One Ne atom in a-SiO2 after densification was studied in transition-state theory on PBE0-D3(BJ) on r²SCAN+rVV10 geometries (remark: not checked against measurements; the glass is a bond-switching model; uncertain by an order of magnitude or more; a real film may be far more permeable), where its log10 permeability in mol/(m s Pa) at 25 °C (dilute-gas limit, median of 5 cells) equals -30.9, its log10 permeability in mol/(m s Pa) at 200 °C (dilute-gas limit, median of 5 cells) equals -24.7, its log10 permeability in mol/(m s Pa) at 400 °C (dilute-gas limit, median of 5 cells) equals -21.5 and its log10 permeability in mol/(m s Pa) at 900 °C (dilute-gas limit, median of 5 cells) equals -18.2. gaseous SeMe(SiH3) (name: methyl(silyl)selenium) was studied in ωB97M-V//ωB97X-D3(BJ), where its cation relaxation energy (E_relaxed − E_neutral geometry) equals -0.21 eV. Within ωB97X-D3(BJ), gaseous Rh(O)H⁺ (quartet, cation of: hydridooxorhodium) is found to have a zero point energy (ZPE) of 0.238 eV. A surface Ru atom (bonded to H, 6 Al and 4 Ru, and to C of the adsorbate; 0.1 Å above the adsorbate-free surface's top heavy atom) beside reacted SiHMe3 (split into C2H6Si (on Ru), H (on Ru) and CH3 (on Ru)) on bare RuAl (110) substrate (coverage 1.00 per nm²) was studied in RPBE ΔSCF on r²SCAN+rVV10 geometries (remark: its lab check passed, but had no case like this; its calibration, in a metal, may not carry over; other products may be lower), where its Ru 3d5/2 binding energy (referenced to the Fermi level, calibrated to one measured line) equals 278.83 eV. the gas-phase reaction LaCp2(OiPr) → LaCp2 + OiPr was studied in PBE0-D3(BJ) (remark: not checked against measurements), where its bond-breaking enthalpy at 298 K equals 454.7 kJ/mol and its entropy of reaction at 298 K and 1 bar equals 145 J/(mol K). Within harmonic transition-state theory on optB88-vdW//rev-vdW-DF2, on Mo(111), the step Mo(cyclo-CCHCHCHCHCH)(C6H6)(a) → Mo(C6H6)(a) + cyclo-CCHCHCHCHCH(a) (remark: the same calculation in rev-vdW-DF2 missed its lab check on barriers) is found to have a base-10 logarithm of the forward reaction rate constant in s⁻¹ at 200 °C of 9.5, a base-10 logarithm of the forward reaction rate constant in s⁻¹ at 300 °C of 10.0, a base-10 logarithm of the forward reaction rate constant in s⁻¹ at 400 °C of 10.4 and a log10 of the backward rate constant in site⁻¹ s⁻¹ at 300 °C and unit coverages of 8.4. Within scalar-relativistic CCSD(T), an isolated neutral Y–Re atom pair (lowest electronic state found, head-on collision, by centre-of-mass energy) (remark: not checked against measurements; lacks spin-orbit coupling, which matters here) is found to have a minimum internuclear distance at a collision energy of 3 eV of 1.771 Å, a minimum internuclear distance at a collision energy of 10 eV of 1.603 Å, a minimum internuclear distance at a collision energy of 30 eV of 1.408 Å and a minimum internuclear distance at a collision energy of 100 eV of 1.167 Å. A surface Cu atom (bonded to 9 Cu, and to Cl and Mo of the adsorbate; 0.1 Å above the adsorbate-free surface's top heavy atom; one of 2 alike) beside the adsorbed product of the step MoCl3* → MoCl2* + Cl* (earlier: MoCl5 dissociates at its bond to Cl, then the fragment gives Cl to the face) on pristine Cu(111) (coverage 1.14 per nm²) was studied in r²SCAN+rVV10 (remark: the product may have lower forms), where its min. Cu-Cu bond distance equals 2.48 Å, its maximum Cu–Cu bond length equals 2.60 Å, its d(Cu–Cl_ads) equals 2.48 Å and its d(Cu–Mo_ads) equals 2.91 Å. Within r²SCAN+rVV10//rev-vdW-DF2, the reaction SiCl2F* → SiClF* + Cl* on Si-terminated C49-TiSi2(021) (axes a < c < b) (remark: not checked against measurements) is found to have a surface reaction energy ΔE, each adsorbate in its own cell of -0.61 eV. an isolated pair of neutral Co and Au atoms (lowest electronic state found, relative to the separate atoms) was studied in scalar-relativistic MP2 (remark: not checked against measurements), where its interaction potential at an internuclear distance of 0.35 Å equals 7591.5 eV, its interaction potential at an internuclear distance of 0.9 Å equals 260.9 eV, its interaction potential at an internuclear distance of 1 Å equals 160.4 eV, its interaction potential at an internuclear distance of 1.1 Å equals 100.9 eV, its interaction potential at an internuclear distance of 1.2 Å equals 63.10 eV and its interaction potential at an internuclear distance of 1.3 Å equals 40.30 eV. A H_i center in sinoite (Si2N2O) (in its lowest form at each charge) was studied in DFT-HSE06 (remark: not checked against measurements), where its defect relaxation volume in charge state -1 at E_F = E_VBM equals 4.9 Å³, its relaxation volume (charge state -1, electron reservoir at the CBM) equals -4.4 Å³, its formation energy shift per percent of tensile biaxial (001) strain, q = -1, at E_F = E_V equals -99 meV/% and its linear coefficient of E_f(ε) for uniaxial stress in the [100] direction, ε > 0 in tension, charge state -1, ε_F at the VBM equals -80 meV/%. A N_i center in diamond cubic Si (charge -1, C2 symmetry) was studied in RPBE at r²SCAN's lattice, where its N–Si separation averaged over 2 neighbours of the defect's nitrogen atom (64-site supercell, single-k-point sampling) equals 1.669 Å. Within scalar-relativistic CCSD(T), an isolated pair of neutral C and Na atoms (lowest electronic state found, relative to the separate atoms) (remark: not checked against measurements) is found to have an interaction potential at an internuclear distance of 1.3 Å of 6.664 eV, an interaction potential at an internuclear distance of 1.4 Å of 4.522 eV, an interaction potential at an internuclear distance of 1.5 Å of 2.383 eV, an interaction potential at an internuclear distance of 1.6 Å of 0.828 eV, an interaction potential at an internuclear distance of 1.8 Å of -0.980 eV and an interaction potential at an internuclear distance of 2 Å of -1.724 eV. Within PBEsol ΔSCF on r²SCAN geometries, a Zr atom (bonded to 7 O at 1.99 to 2.79 Å; bonded to the added O; 3.6 Å into the amorphous ZrO2 from the electrode's outer plane) at interstitial O (1.7 Å into the amorphous ZrO2 from the electrode's outer plane) in a stack of amorphous ZrO2 between TiN(001) electrodes with 5.2 more O per nm² (remark: atoms' shifts narrowly missed their lab check; one small model of the interface; includes a wider rearrangement of the stack; atoms move off their sites; the shift's zero is unsure by a few tenths of an eV) is found to have a Zr 3d XPS chemical shift from the mean binding energy 3–5.5 Å from the metal electrode in defect-free amorphous ZrO2 of -0.51 eV, an initial-state part of the Zr 3d XPS chemical shift, measured from the mean line position 3–5.5 Å away from the metal in amorphous ZrO2 with the defect absent of -0.65 eV and a final-state component of the Zr 3d CLS vs. the mean line in defect-free a-ZrO2 at 3–5.5 Å from the metal of 0.14 eV. a free-standing (111) film of 5 cation layers cut from cubic (fluorite, Fm-3m) CeO2 (with 5 H2O taken up on each face per 51 Å² cell) was studied in LDA on r²SCAN+rVV10 geometries (remark: not checked against measurements; some molecules are loosely bound and turn easily; sensitive to the arrangement of H), where its absolute value of the vacuum-level discontinuity across the film equals 0.00 eV. Within LAK + Boltzmann transport with a constant relaxation time, Lu5Si3C [P6_3/mcm] (r2SCAN structure) (remark: the same calculation in r2SCAN missed its lab check on Hall coefficients for a constant mean free path; a component's sign depends on the scattering that is assumed; so anisotropic that a polycrystal's value can lie far from the mean) is found to have an ordinary low-field Hall coefficient R_H for B ∥ a at 295 K (negative for electrons) of 13.6 ×10⁻¹⁰ m³/C, a normal Hall coefficient at 295 K in a weak magnetic field parallel to c (negative for n-type conduction) of 4.45 ×10⁻¹⁰ m³/C and a 295 K ordinary Hall coeff. (low field, avg. over directions, − for electrons, + for holes) of 10.6 ×10⁻¹⁰ m³/C. Within HSE06 (relaxed in HSE06), chlorine substituting for oxygen in amorphous indium gallium zinc oxide (In:Ga:Zn = 1:3:6) (at an O site originally bonded to Ga at 1.82 Å, Zn at 1.87 Å, Zn at 1.94 Å) (remark: a learned potential made the glass; not checked against measurements; one site in one model) is found to have a ΔE for filling V_O with ½Cl2 (q = 0 → +1, E_F = E_CBM, negative if favorable) of -0.77 eV and a ΔE for filling V_O with ½Cl2 (q = +2 → +1, E_F = E_CBM, negative if favorable) of -2.04 eV. ZrO2 (polar orthorhombic, No. 29) doped with Sr and Mo on 6.25% and 6.25% of the cation sites respectively (stress-free, one quasi-random Zr28Sr2Mo2O64 cell) was studied in r²SCAN+rVV10 (remark: functionals disagree widely), where its mean static dielectric constant at fixed strain equals 31.1, its static k value along the long a-axis at fixed strain equals 23.1, its static relative permittivity ε_r along the b axis at constant strain equals 32.3 and its polar-axis (c) static dielectric constant, strain-clamped equals 38.1. Within PBEsol (partly with r²SCAN force constants) + T-matrix and Boltzmann transport, Ag on In's site in bixbyite In2O3 [Ia-3] (C2-symmetric In site, neutral, 1e20 defects/cm³) (remark: the same calculation in r2SCAN missed its lab check; the change in the bonds probably reaches beyond the atoms calculated) is found to have an avg. phonon-defect relaxation rate 1/τ_def (f = 0.5 THz) of 0.016 ns⁻¹, an avg. phonon-defect relaxation rate 1/τ_def (f = 1 THz) of 0.23 ns⁻¹, an avg. phonon-defect relaxation rate 1/τ_def (f = 1.5 THz) of 1.1 ns⁻¹, an avg. phonon-defect relaxation rate 1/τ_def (f = 2 THz) of 4.0 ns⁻¹, an avg. phonon-defect relaxation rate 1/τ_def (f = 3 THz) of 20 ns⁻¹ and an avg. phonon-defect relaxation rate 1/τ_def (f = 4 THz) of 30 ns⁻¹. the gas-phase dissociative ionization e⁻ + ReO2Me → Re(O)Me + O⁺ + 2 e⁻ was studied in B2GP-PLYP-D3(BJ)//ωB97X-D3(BJ) (remark: not checked against measurements), where its thermodynamic threshold (T = 0 K) equals 20.71 eV. Within HSE06 on r²SCAN geometries, heavily thallium-doped β-Ga2O3 (C2/m) with dopants occupying 8.33% of the gallium sites (3.2×10²¹ atoms/cm³) (periodic array of neutral dopants, site beside 6 O, at the undoped r2SCAN lattice, site symmetry m, no spin-orbit coupling) (remark: not checked against measurements) is found to have a mean energy of the Tl s level in the conduction band (above the valence band edge) of 5.61 eV, a bottom of the Tl s level in the conduction band (above the valence band edge) of 5.37 eV, a top of the Tl s level in the conduction band (above the valence band edge) of 5.79 eV, a filling of the Tl s level in the conduction band of 0.0 % and a share on Tl of the Tl s level in the conduction band of 39 %. Within transition-state theory on ωB97M(2)//PBE0-D3(BJ), the gas-phase reaction La(tBu)3 → LaH(tBu)2 + Me2C=CH2 (remark: not checked against measurements; the saddle lies below the separated products) is found to have a log10(k∞/s⁻¹) at 200 °C of 7.1, a log10(k∞/s⁻¹) at 300 °C of 8.2 and a log10(k∞/s⁻¹) at 400 °C of 8.9. Within DFT-HSE06, a V_Ga center in beta-Ga2O3 [C2/m] (charge +1, spin 1, on the Ga site with 4 O at a mean 1.84 Å, about C1 symmetry, nucleus: Ga with 6 O at 1.90 to 2.12 Å, 1.97 Å from the atom with the most spin) (remark: a lower, rearranged state exists; the state is in doubt; the isotropic part lacks core polarization) is found to have a smallest-magnitude principal value of the ⁶⁹Ga hyperfine tensor of -40.9 MHz, a middle principal value of A(⁶⁹Ga) by magnitude of -41.4 MHz and a principal value of A(⁶⁹Ga) with the greatest magnitude of -42.5 MHz. Within transition-state theory on ωB97M-V//r²SCAN+rVV10, the reaction O-H* + MoO2Cl2 → O-MoO2Cl* + HCl at a full inhibitor layer of (dimethylamino)trimethylsilane (bound by SiMe3(NMe2) + H* → SiC3H9* + C2H7N; 2.7 per nm²), less one molecule per cell, on amorphous WO3 with 4.1 OH per nm² (a model of tungsten's native oxide) (1.46 nm² cell, gas at 10 Pa) (remark: not checked against measurements; one patch of a glass that a learned potential made; with estimated vibrations) is found to have a log10 of the net turnover frequency in s⁻¹ at 250 °C, neglecting competing reactions of -8.7, a log10 of the net turnover frequency in s⁻¹ at 400 °C, neglecting competing reactions of -7.0 and a log10 of the net turnover frequency in s⁻¹ at 550 °C, neglecting competing reactions of -5.9. surface decomposition of CH3C(CH)CH2* to CH3C(C)CH2* + H* on the Al termination of Al3Ta(110) was studied in rev-vdW-DF2 (remark: not checked against measurements), where its surface reaction energy ΔE, each adsorbate in its own cell equals 0.35 eV. A Si atom (bonded to 3 Cl and Si) of intact adsorbed Si2Cl6 on amorphous InGaZnO4 surface with OH at an areal density of 6.9 nm⁻² (coverage 0.86 per nm²) was studied in HSE06 ΔSCF on r²SCAN+rVV10 geometries (remark: not checked against measurements; one small patch, and a learned potential made the glass; the surface is metastable, as it has a lower form; at best metastable, as a reacted form is lower; a bond of the surface opens), where its Si 2p3/2 XPS chemical shift referenced to the Si atom bonded to Si and 3 Cl in the free Si2Cl6 molecule equals -1.96 eV. Within BEEF-vdW on rev-vdW-DF2 geometries, an ordered monolayer of the thiol C4H10S (R-SH → RS* + ½ H2, R = butyl) on pristine Ta(110) (4.35 molecules per nm², 1 per cell) (remark: not checked against measurements) is found to have a ΔE_rxn per molecule (vs uncoated surface + gas, negative if favourable) of -2.71 eV and a substrate workfunction (WF) before SAM deposition of 5.01 eV. Within B2GP-PLYP-D3(BJ)//ωB97X-D3(BJ), the GaCl(OH2) + Cl channel of gas-phase GaCl2(OH2) dissociation (remark: not checked against measurements) is found to have a dissociation energy at 0 K of 2.29 eV. AlCl3 adsorbed on the clean W(110) surface (coverage 0.88 per nm², intact) was studied in r²SCAN+rVV10 (remark: this method missed its lab check; counts from the monomer, though the vapour can be largely dimers; at best metastable, as a reacted form is lower in r2SCAN+rVV10), where its adsorption energy (negative if bound) equals -2.71 eV. an added Ru atom in a-ZrO2 (mean over cells' lowest sites) was studied in PBEsol on r²SCAN geometries (remark: not checked against measurements; a learned potential made the glass), where its ε(4+/3+) − E_v equals 1.12 eV, its ε(3+/2+) − E_v equals 1.62 eV and its ε(2+/0) − E_v equals 2.31 eV. Mo(CO)6 adsorbed on a full inhibitor layer of acetic acid (bound by AcOH + OH* → C2H3O2* + H2O; 5.4 per nm²) on a-Al2O3 slab with 7.2 surface OH per nm² (1.11 nm² cell) was studied in transition-state theory on HSE06-D3(BJ)//r²SCAN+rVV10 (remark: not checked against measurements; one patch of a glass that a learned potential made; the reference layer relaxed to a lower form; the slab has a lower form; with estimated vibrations), where its Arrhenius parameter E_a of molecular desorption at 250 °C equals 0.44 eV, its log10(k_des/s⁻¹) for molecular desorption at 150 °C equals 11.2, its log10(k_des/s⁻¹) for molecular desorption at 250 °C equals 12.2 and its log10(k_des/s⁻¹) for molecular desorption at 350 °C equals 12.9. gaseous Y(OAc)3 was studied in PBE0-D3(BJ), where its molecular dipole moment equals 0.04 D, its ε_HOMO equals -8.39 eV, its calculated H-L gap equals 7.95 eV, its ZPE equals 402.1 kJ/mol, its standard entropy S° at 298 K equals 557 J/(mol K) and its harmonic wavenumber of the strongest infrared band equals 1515 cm^-1.